Computed values

r2SCAN run on rhombohedral La6SeSO6 in R3, #146 finished: cell volume per atom = 21.5 Å³ per atom
PBEsol run on Ta5Nb2Ni6, film, in (10-11) orientation,, ~8 Å thick, indexed on the ordered crystal's axes, outermost Nb replaced by V finished: mean nearest-neighbour distance = 2.480 Å, vertical distance between the top and bottom atoms = 7.521 Å, nearest-neighbour distance from a substitution site to the rest of the slab = 2.599 Å
SevenNet-0 (machine-learned potential) run on orthorhombic Ba2Sr3Pd in Immm, #71 finished: lowest optical-branch frequency at the BZ center (negative for an imaginary mode) = 15.58 1/cm
PBEsol run on monoclinic Mg2Au3Ag2Hg2 in Cm, #8 finished: cell volume per atom = 17.8 Å³ per atom